Simulation summary

formula	symmetry	system	method	remark	result	expt.
aluminium antimonide	-	-	hybrid DFT (HSE06)	-	calculated band gap 1.79 eV	band gap = 1.6 eV (zincblende, 0 K)
Na2TiCrS4	P2/m	on the lattice of Na2TiCrSe4	WC	doubtful	density of states within about 0.2 eV of the Fermi level 0.421 states/eV per atom	-
CGeSc2	No. 194	-	DFT (r2SCAN)	-	density of states within about 0.2 eV of the Fermi level 0.185 states/eV per atom	-
BaMgO8Si2Sr2	No. 164	-	hybrid DFT (HSE06)	-	calculated band gap 6.66 eV	-
C2N3Nb4V	No. 187	-	MACE-MPA-0 (machine-learned potential)	-	lowest optical phonon at the zone centre (negative if imaginary) 87.99 cm⁻¹	-
dimagnesium tricarbide	No. 12	+2.4% strain applied along the [001] axis	DFT (PBEsol)	-	volume 10.8 Å³/atom	-
GaPdRuZn	No. 47	-	DFT (PBEsol)	-	volume 13.5 Å³/atom	-
FrLiMgTeSe	C2221	-	PET-MAD-S 1.6+D3(BJ) (machine-learned potential)	-	bulk modulus 22 GPa	-